Compound & Symmetry & Case & Functional & Remark & Result \\
\hline
In2ScAsS3 & Cm & - & DSH & - & calculated E_g 2.16 eV \\
monoclinic dicopper tin trisulfide & - & 9 GPa & HSE06 & - & calculated E_g 0.99 eV \\
Zn6SSe4Te & P3m1 & - & vdW-DF-C09 & - & formation energy per atom -0.58 eV/atom \\
Fe2As2O7 & C2/m & - & vdW-DF-cx & - & magnetic moment per atom 0.74 μB per atom \\
Ag7P & Fm-3m & - & MN15-L & doubtful & DOS near E_F (about ±0.2 eV) 0.271 states/eV per atom \\
Hf2GeN & P6_3/mmc & - & TM & - & atomic volume 14.9 Å³/atom \\
Mg2SnGeAs4 & I-4 & - & r²SCAN & - & effective mass of electrons 0.10 m_e \\
PtNi5Sn2 & I4/mmm & - & LAK & doubtful: the average over energy may be far from the value at the Fermi level itself, and can even change the other way & DOS near E_F (about ±0.2 eV) 0.585 states/eV per atom \\